Computed values

r2SCAN + harmonic transition-state theory gives an As atom with a dangling bond and two back bonds to Ga near the boundary between Al<sub>2</sub>O<sub>3</sub> and As-terminated (001) GaAs (0.7 Å into the GaAs from interface 1, the upper As-terminated (001) face of GaAs against Al2O3, total charge 0, reaction: As-H + H′2 → As-H′ + HH′) (remark: one path at one site in one model; an end point may not be fully relaxed; more than one step, with one saddle converged; the path dips below its end; only H's modes are counted, with one too many at the saddle; no tunnelling; not checked against measurements) a kinetic isotope effect on the reverse rate, hydrogen over deuterium (at 125 °C) of 2.2 and a kinetic isotope effect on the reverse rate, hydrogen over deuterium (at 400 °C) of 1.4.